Computed values

bare GaN (10-10) substrate, O atom (bonded to H and C; donating an H bond to N) of intact adsorbed acetic acid, at a coverage of 1.01/nm² by PBEsol ΔSCF on r2SCAN+rVV10 geometries (remark: its lab check passed, but had no case like this; at best metastable, as a reacted form is lower) -> O 1s XPS binding energy referred to the vacuum level of the surface before adsorption and calibrated to a single measured peak 536.51 eV